Computed values

crystal & space group & method & result \\
\hline
CaPd$_{2}$Ga$_{2}$ intermetallic & No. 139 & DFT-r2SCAN & reflectance at 450 nm 54 %; reflectance at 550 nm 70 %; reflectance at 633 nm 73 %; reflectance at 650 nm 74 % \\
Sc$_{4}$Rh$_{2}$Pt intermetallic & No. 166 & DFT-r2SCAN & (ρλ)_max (worst transport axis) 15.1 ×10⁻¹⁶ Ω m² \\
lutetium titanium oxide (LuTiO$_{3}$) & No. 62 & r2SCAN+U & Ti quadrupolar coupling constant C$_{Q}$ (absolute value) 42.5 MHz; frequency of the uppermost Ti NQR line 8.75 MHz \\
La$_{4}$SiAsTe$_{2}$ & No. 10 & r2SCAN+rVV10 & elastic stiffness C46 20.4 GPa \\
MnNi$_{14}$Zn intermetallic & No. 38 & DFT-r2SCAN & E$_{f}$ -0.04 eV atom⁻¹ \\
Ta6WRu5 & Immm & DFT-r2SCAN & CIELAB lightness L* 79; CIELAB a* 0.00; b* coordinate in CIELAB colour space -3; CIELAB chroma 3 \\
thallium chromium tin chloride (TlCrSn$_{2}$Cl$_{8}$) & No. 2 & r2SCAN+U+rVV10 & hole effective mass along a direction 18° from [111] 0.72 mₑ; hole effective mass along a direction 23° from [01$\bar{1}$] 2.4 mₑ; hole effective mass at 20° from the a axis 11 mₑ \\
Ba2V2TeO10 & Pbca & DFT-r2SCAN & hull distance 0.0 meV per atom; cohesion energy 5.47 eV atom⁻¹; crystal density 5.23 g/cc; ΔE$_{f}$ with SOC -2.525 eV atom⁻¹ \\
Ba$_{2}$I$_{3}$Br & No. 12 & r2SCAN+rVV10 & average Bader volume of Ba 29.0 Å³; average Bader volume of I 56.9 Å³; average Bader volume of Br 40.2 Å³ \\
Mn$_{2}$Pd$_{3}$Al intermetallic & No. 10 & DFT-r2SCAN & average volume per atom 14.6 A^3/atom \\
Na6CdF8 & Fm-3m & DFT-r2SCAN & hull distance 29 meV per atom; cohesion energy 3.80 eV atom⁻¹; crystal density 3.31 g/cc \\
Li2MnHfO4 & I-4m2 & r2SCAN+U & m$_{e}$* 0.65 mₑ \\
C$_{10}$H$_{20}$Cl$_{2}$CuN$_{4}$O$_{10}$ & No. 2 & r2SCAN+rVV10 shifted to the HSE06 gap & index of refraction at 33° to the a-axis for a wavelength of 589 nm 1.51; index of refraction at 57° to the a-axis for a wavelength of 589 nm 1.74; n(589 nm) at 29° from the b axis 1.83 \\
yttrium tin fluoride (YSnF$_{7}$) & No. 4 & r2SCAN + SOC & r2SCAN+SOC band gap 6.06 eV \\
lanthanum yttrium copper silicide (LaYCuSi$_{3}$) & No. 69 & DFT-r2SCAN & average volume per atom 20.1 A^3/atom \\
HfZr2N & Immm & DFT-r2SCAN & average volume per atom 18.1 A^3/atom \\
mercury tin selenide (HgSnSe) & No. 156 & r2SCAN+rVV10 & volume-normalised absorption cross-section of a small spherical particle in water over 400–700 nm 7.9 μm²/μm³; volume-normalised absorption cross-section of a small spherical particle in water over 700–1350 nm 2.0 μm²/μm³ \\
Gd2IrPb & P4/mmm & DFT-r2SCAN & unscreened Drude plasma frequency ħω_p 4.13 eV; lowest unscreened intraband plasma energy over electric-field directions 1.88 eV; ħω of the lowest plasmon 12.24 eV; plasmonic figure of merit −ε′/ε″ at 633 nm 0.04; solar absorptance of an opaque sample 41 %; daylight transmittance of a 10 nm film 24 % \\
MgMnO$_{3}$ ilmenite & - & r2SCAN+U & ab-plane hole mass 3.0 mₑ; hole effective mass along c 5.8 mₑ \\
La$_{2}$Zn$_{15}$In$_{2}$ intermetallic & No. 166 & DFT-r2SCAN & n(La 5d) per atom summed over filled states 3.3; E$_{F}$-referenced center of mass of the occupied La 5d partial DOS -2.37 eV; n(La 4f) per atom summed over filled states 0.2; E$_{F}$-referenced center of mass of the occupied La 4f partial DOS -1.56 eV; n(Zn 3d) per atom summed over filled states 10; E$_{F}$-referenced center of mass of the occupied Zn 3d partial DOS -7.88 eV \\
Ca3YCo8P8 & P4/mmm & DFT-r2SCAN & elastic shear modulus 94.8 GPa; Young's modulus (Y) 222 GPa; Poisson's ratio σ 0.17; crystal density 5.53 g/cc; bulk modulus B 109 GPa; A$_{U}$ 0.44 \\
C$_{11}$H$_{14}$N$_{2}$O & No. 15 & r2SCAN+rVV10 & average volume per atom 8.9 A^3/atom \\
V$_{6}$CrAl intermetallic & No. 200 & DFT-r2SCAN & elastic shear modulus 78.9 GPa; Young's modulus (Y) 204 GPa; Poisson's ratio σ 0.30; crystal density 5.98 g/cc; bulk modulus B 166 GPa; A$_{U}$ 0.08 \\
NH$_{4}$Zr$_{2}$(PO$_{4}$)$_{3}$ & No. 161 & DFT-HSE06 & theoretical E$_{g}$ (direct) 6.33 eV; theoretical fundamental gap including spin–orbit effects 6.31 eV \\